DFT results

r2SCAN+rVV10 run on nevskite (BiSe) (P-3m1), (0001) surface finished: specific surface energy = 0.15 J m-2
r2SCAN run on Ag12Au4Te7Se (No. 155) finished: average volume per atom = 23.5 Å3/atom
r2SCAN+U run on Sr2BiFeO6 (No. 11) finished: net spin moment = 0.00 μB/atom
r2SCAN run on FeCo2 (No. 164) finished: max. atomic moment = 2.91 μB, saturation magnetisation μ_0M_s = 2.27 T, absolute spin polarisation at the Fermi level = 60 %, min(E_non-FM) − EFM = 254 meV per magnetic atom
r2SCAN+rVV10 run on Fe2Au5As3 (I4/mmm) finished: ΔHf = 0.20 eV atom⁻¹
r2SCAN run on Mg3Co2Ru(11-21) (No. 164) finished: work function φ = 3.71 eV
r2SCAN run on Ni2Be3B (No. 194) finished: net spin moment = 0.00 μB/atom
r2SCAN run on WNF (No. 185) finished: theoretical density = 10.23 g/cm^3, energy relative to competing phases = 77 meV atom⁻¹, E_coh per atom = 5.91 eV atom⁻¹, N(EF) = 0.04 per eV per atom
r2SCAN run on K2Nb3SbO11 (No. 1) finished: theoretical density = 5.11 g/cm^3, energy relative to competing phases = 13 meV atom⁻¹, E_coh per atom = 5.75 eV atom⁻¹
HSE06 run on LiTiVO4 (No. 63) finished: calculated minimum direct band gap = 2.65 eV
r2SCAN run on Li3La2V4O12 (No. 65) finished: theoretical density = 5.04 g/cm^3, energy relative to competing phases = 91 meV atom⁻¹, E_coh per atom = 5.97 eV atom⁻¹, N(EF) = 0.09 per eV per atom
r2SCAN run on TiNbMn4Sb2 (No. 123) finished: theoretical density = 7.38 g/cm^3, energy relative to competing phases = 115 meV atom⁻¹, E_coh per atom = 3.78 eV atom⁻¹, N(EF) = 0.67 per eV per atom
PET-MAD, harmonic, on a structure that the potential relaxed and DFT didn't run on Mg5Se3 (No. 129) finished: lowest Γ-point optical phonon frequency from a machine-learned potential (negative if imaginary) = 9 cm-1, ω_max(Γ) (MLIP, no LO-TO splitting) = 282 cm-1, minimum phonon frequency over cell-doubling q-points with a machine-learned interatomic potential (negative values denote imaginary frequencies) = -69 cm-1, wavenumber of the largest imaginary mode from a machine-learned force field (written as negative, 0 if absent) = -69 cm-1, maximum phonon frequency (machine-learning potential) = 342 cm-1
r2SCAN run on Ag2HfGeO5 (No. 19) finished: net spin moment = 0.00 μB/atom
r2SCAN run on La5RuTl2 (No. 55) finished: average volume per atom = 32.0 Å3/atom
r2SCAN+rVV10 run on In2Te3 (diindium tritelluride) (No. 9) finished: bulk modulus B = 24 GPa
r2SCAN run on K2TlBi2F10(010) (No. 47) (remark: may be polar) finished: specific surface energy = 0.66 J m-2
the RPA on a reaction (on r2SCAN's orbitals, with some energies from r2SCAN+U) run on FePO4 (iron(III) phosphate) (No. 82), reaction: cathode_Li (remark: from its rivals) finished: average discharge voltage to a 1.5 V cutoff vs. Li metal (RPA) = 2.81 V
r2SCAN+U run on Y2Ni2O5 (No. 62) finished: average volume per atom = 11.3 Å3/atom
r2SCAN+rVV10 run on Ga2TiS5 (No. 63) finished: theoretical density = 3.32 g/cm^3, energy relative to competing phases = 54 meV atom⁻¹, E_coh per atom = 4.32 eV atom⁻¹
r2SCAN run on In2Al3N5 (No. 4) finished: theoretical density = 5.17 g/cm^3, energy relative to competing phases = 27 meV atom⁻¹, E_coh per atom = 4.94 eV atom⁻¹
r2SCAN run on Ba2SrAlN3 (P21/m), no spin finished: theoretical density = 4.96 g/cm^3, E_coh per atom = 4.24 eV atom⁻¹
r2SCAN run on PtSiO4 (No. 74) finished: average volume per atom = 12.5 Å3/atom
r2SCAN run on CrNiC (No. 11) finished: theoretical density = 7.28 g/cm^3, energy relative to competing phases = 119 meV atom⁻¹, E_coh per atom = 5.14 eV atom⁻¹, N(EF) = 0.47 per eV per atom